DFT results

tetragonal Hf₂Pt₃ (space group I4/mmm, tetragonal) / r2SCAN / bulk resistivity times mean free path along the axis where the product is largest: 18.7 ×10⁻¹⁶ Ω m²